Calculated properties

- AlN, defect pair of silicon substituting for aluminum and a missing aluminum atom (Si<sub>Al</sub>–v<sub>Al</sub>), charge +1, spin 3/2, about C1 symmetry, nucleus: N with 3 Al at 1.87 to 1.89 Å, with the most spin: HSE06 (remark: the ground state is unsure) isotropic ¹⁴N hyperfine coupling a 9.20 MHz, axial ¹⁴N hyperfine coupling b (A∥ = a + 2b) 12.5 MHz, quadrupole coupling eQVzz/h of ¹⁴N 5.64 MHz, field-gradient asymmetry η 0.02, net spin on the atom (in its Voronoi cell) 0.844 electrons, net s spin on the atom (in its PAW sphere) 0.020 electrons
- c-BN, defect pair of silicon substituting for boron and silicon substituting for boron (Si<sub>B</sub>–Si<sub>B</sub>), charge +1, spin 1/2, about C2v symmetry, nucleus: N with 3 B at 1.55 to 1.57 Å and 1 Si at 1.70 Å, 1.7 Å from the atom with the most spin, mean of 4 alike: DD-PBE0 on HSE06 geometries isotropic ¹⁴N hyperfine coupling a 17.1 MHz, axial ¹⁴N hyperfine coupling b (A∥ = a + 2b) 1.76 MHz, quadrupole coupling eQVzz/h of ¹⁴N -0.68 MHz, net spin on the atom (in its Voronoi cell) 0.039 electrons
- wurtzite GaN [P63mc], B on Ga's site next to Fe on Ga's site, charge 0, spin 5/2, about C1 symmetry, nucleus: N with 3 Ga at 1.95 Å and 1 Fe at 1.96 Å, 1.96 Å from the atom with the most spin: DD-PBE0 on HSE06 geometries isotropic ¹⁴N hyperfine coupling a 5.16 MHz, axial ¹⁴N hyperfine coupling b (A∥ = a + 2b) 1.03 MHz, quadrupole coupling eQVzz/h of ¹⁴N -0.77 MHz, net spin on the atom (in its Voronoi cell) 0.182 electrons